Computed values

When H2 on am-SiO2 with a surface Si-CH3 concentration of 4.1×10¹⁴ cm⁻² (non-dissociative adsorption, θ = 0.69 nm⁻²) is calculated with r²SCAN+rVV10 (remark: not checked against measurements; one small patch, and a learned potential made the glass), the E_ads (negative for stable adsorption) is -0.09 eV.